First-principles data

DFT (r2SCAN) run on Sc₃TlB [Pm3̄m] finished: G = 61.0 GPa, modulus of elasticity = 147 GPa, Poisson's ratio ν = 0.20, volumetric mass density = 5.69 g/cm3, B = 82.3 GPa, universal elastic anisotropy index = 0.10
DFT (r2SCAN) run on Y₆Cu₂S [P2₁/c] finished: Drude plasma energy ħΩ_p = 1.28 eV, square root of the mean-square Fermi velocity = 1.38 ×10⁵ m/s, ρλ = 45.0 ×10⁻¹⁶ Ω m², lowest Drude plasma frequency = 1.19 eV, plasma frequency along the direction where it is highest = 1.33 eV, electrical resistivity times electron mean free path (ρ·λ) for transport along the best axis = 40.9 ×10⁻¹⁶ Ω m²